At the r2SCAN+rVV10 level, the reaction BCl3(g) + H* → BCl2* + HCl(g) (exchange with a surface group; the two bonds swap partners) at a surface Ge atom on H-covered Ge(001)-2×1 (2.56 nm² slab cell) shows a B-Ge distance at the transition state (a bond that the reaction forms) of 2.22 Å, a Cl-H distance at the transition state (a bond that the reaction forms) of 1.57 Å, a Ge-H distance at the transition state (a bond that the reaction breaks) of 1.97 Å, a B-Cl distance at the transition state (a bond that the reaction breaks) of 2.35 Å and a lower bound on the transition state's imaginary frequency of 636 cm-1.